Simulation summary

r2SCAN+rVV10 on r2SCAN geometries gives (111) cleavage through a layer of substitutional Ge on Si sites in cubic Si (Fd-3m, cubic) (3.9 Ge atoms/nm² (1 per 2 primitive surface cells), charge-neutral supercell, cleaved between atomic layers 2.36 Å apart) (remark: not checked against measurements; may depend on the slab's thickness; less certain, as the guest may lift the face's reconstruction) a relaxed ΔW_sep per Ge atom (bulk-to-surface E_seg, negative if embrittling) of -0.22 eV, a change in relaxed work of separation ΔW_sep/W_sep,0 relative to the pure crystal of -4.2 % and a relaxed cleavage energy (sum over both faces) of 3.16 J/m².
PW6B95-D3(BJ)//ωB97X-D3(BJ) predicts that the gas-phase protolysis YCp3 + HI → YCp2I + CpH (remark: the same calculation in ωB97M-V missed its lab check on activation energies) has a ΔH‡ (298 K, singlet path, vs. separated reactants) of -12.5 kJ/mol.
r2SCAN+rVV10 gives the reaction O-H* + TiF4 → O-TiF3* + HF (first ligand exchange) on monoclinic HfO2(-111) bearing 2.3 terminal OH and 2.3 bridging OH per nm² (hydroxylated) (simulation cell of area 1.31 nm²) (remark: this method missed its lab check on barriers) an Ea (from the adsorbed state) of 0.99 eV, an ETS relative to the separated reactants of -2.06 eV, a back-reaction barrier from the surface-bound products of 0.56 eV and an overall barrier for reaction and desorption, taken as the largest uphill energy difference from any earlier to any later state of 1.13 eV.
r2SCAN on HSE06 geometries predicts that the complex formed by Cd at the Ga position and the F interstitial (Cd_Ga–F_i) in GaN (charge -1, spin 1/2, about C1 symmetry, nucleus: Ga with 4 N at 1.96 to 2.02 Å and 1 F at 1.99 Å, 2.02 Å from the atom with the most spin) (remark: the isotropic part lacks core polarization; in a test radical the isotropic part was over 25% off the all-electron value) has an isotropic hf interaction constant a of ⁶⁹Ga of -61.0 MHz and a ⁶⁹Ga anisotropic hyperfine parameter b (A∥ = a + 2b) of -1.77 MHz.
rev-vdW-DF2 gives the reaction CH3CHCH2* → CH2CHCH2* + H* on Ir(211) precovered with 7.3 CO per nm² (1.09 nm² cell) (remark: this method missed its lab check on clean surfaces' barriers; the layer rearranges into a higher form than its reference, and a lower one may exist; the layer has a lower arrangement that the search missed; the barrier may be too high, as the path starts above the reactants' lowest state) a reaction barrier measured from the adsorbed reactant of 0.42 eV.
HSE06 ΔSCF on r2SCAN geometries predicts that Si on Al's site next to Y on Al's site in wurtzite AlN (P63mc) (charge +1, atom: N with 1 Si at 1.73 Å, 2 Al at 1.90 to 1.92 Å and 1 Y at 2.20 Å, 1.7 Å from the defect) (remark: such values missed their lab check) has a N 1s core-level binding energy shift from the defect-free crystal of 0.66 eV.
r2SCAN+rVV10 on r2SCAN geometries predicts that interstitial Mo in amorphous Y2O3 (q = +3, cell-to-cell mean) (remark: not checked against measurements; a learned potential made the glass; a lower path may be missing; the glass settles at the lowest site, which raises the barrier) has a barrier for 10 Å migration out of its deepest site of 4.53 eV.
HSE06 hybrid DFT gives Mg at the B position (Mg_B) in h-BN (P63/mmc, hexagonal) (at the measured lattice, charge 0, spin 1/2, about C1 symmetry, nucleus: B with 3 N at 1.41 to 1.47 Å, 3.97 Å from the atom with the most spin) (remark: in a test radical the isotropic part was over 25% off the all-electron value) a smallest-magnitude ¹¹B A-tensor principal component of 0.05 MHz, a middle ¹¹B hyperfine tensor eigenvalue (ordered by magnitude) of 1.45 MHz, a largest-magnitude principal value of A(¹¹B) of 8.45 MHz and a core-polarization contribution to the ¹¹B isotropic hyperfine coupling constant of -0.42 MHz.